Simulation summary

compound	space group	case	functional	remark	result
monoclinic InBiS2	C2/m, monoclinic	P = 8 GPa	HSE06	-	cell volume per atom 22.6 Å^3/atom
tetragonal KAlSe2	I4/mcm, tetragonal	-	LDA	-	cell volume per atom 23.9 Å^3/atom
rhombohedral FeAuF6	R-3, rhombohedral	ε_biax = +1.6% in the (10-10) plane	BLYP	-	largest local spin magnetic moment μ_spin 3.757 μB
TaNbW2	Fm-3m	-	PET-OMAD-S (machine-learned potential)	-	bulk modulus B 224 GPa
monoclinic Ca2LuWO6	C2/m, monoclinic	-	PBEsol	-	cell volume per atom 12.7 Å^3/atom
tetragonal Cd3Pt4Hg	I4/mmm, tetragonal	-	HSE06	without LO-TO splitting	highest phonon wavenumber at q = 0 (without LO–TO splitting) 170 cm-1
Sr2GeO4	I4/mmm	-	HSE06	-	calculated bandgap 4.54 eV
tetragonal ZrPtPd2	P4/mmm, tetragonal	-	PBEsol	-	near-Fermi-level density of states (DOS, window half-width ≈ 0.2 eV) 0.246 states/eV per atom; Fermi velocity averaged over the Fermi surface 3.159 10⁵ m/s; G_VRH 97.75 GPa; E_Hill 254.6 GPa; c11 312.8 GPa; c12 177.5 GPa
Zr4TiNb3Ge4	I-42m	-	PET-MAD-S 1.6 (machine-learned potential)	-	frequency of the lowest Γ-point optical mode (negative values denote imaginary frequencies) 82.20 cm-1
Ti3Cu2	I4/mmm	-	r²SCAN	-	cell volume per atom 14.7 Å^3/atom
orthorhombic WPt2Cu	Pmmm, orthorhombic	-	PBEsol	-	cell volume per atom 14.2 Å^3/atom
orthorhombic Eu4AgAs	Cmmm, orthorhombic	-	rVV10	-	ρ 7.020 g/cm³; mean NN distance 3.215 angstrom; unit-cell parameter a 5.307 angstrom; b-axis length 13.26 angstrom; lattice parameter c 5.317 angstrom; Eu-site bond length averaged over the 3 nearest neighbours 3.217 angstrom
rhombohedral Rb3NbSeTe3	R3m, rhombohedral	ε_biax = +1.2% in the (0001) plane	PBEsol	-	E_strain 0.674 meV atom⁻¹; mean in-plane normal stress in the tension-positive convention 0.222 GPa
trigonal SrGa2Ge2O8	P-3, trigonal	-	SevenNet-l3i5 (machine-learned potential)	-	bulk modulus B 79 GPa
tetragonal Rb2SrMgSb2	P-4m2, tetragonal	-	optB88-vdW	-	calculated lowest direct band-gap energy E_dir 1.008 eV
tetragonal WAgPtNi	I-4m2, tetragonal	-	LDA	-	near-Fermi-level density of states (DOS, window half-width ≈ 0.2 eV) 0.836 states/eV per atom; Fermi velocity averaged over the Fermi surface 2.660 10⁵ m/s
Fe4ZrSi3	P4/mmm	-	PBEsol	-	frequency of the lowest Γ-point optical mode (negative values denote imaginary frequencies) 175.4 cm-1
SrCaAgP	F-43m	-	HSE06	-	ρ 4.375 g/cm³; mean NN distance 3.203 angstrom; unit-cell parameter a 7.396 angstrom; P-site bond length averaged over the 8 nearest neighbours 3.203 angstrom
cubic CaZn2In	Fm-3m, cubic	-	rSCAN	-	cell volume per atom 20.3 Å^3/atom
KNa2PO3S	Cm	-1.5% biaxial strain in the (001) plane	r²SCAN	-	εs 6.1
tetragonal Ag2AlSn	P4/mmm, tetragonal	-	PBEsol	-	cell volume per atom 18.6 Å^3/atom
Lu2Mn3NiSi4	C222	-	LDA	-	near-Fermi-level density of states (DOS, window half-width ≈ 0.2 eV) 0.694 states/eV per atom; spin polarization near the Fermi level -22.42 %; largest local spin magnetic moment μ_spin 1.517 μB
Ba2SrNb2O8	R-3m	-	PBEsol	-	frequency of the lowest Γ-point optical mode (negative values denote imaginary frequencies) -59.65 cm-1; average ε∞ 3.841; static refractive index n(0) averaged over directions 1.960; ne − no 0.051
monoclinic GeSi3C3Sn	Cm, monoclinic	-	HSE06	-	cell volume per atom 13.8 Å^3/atom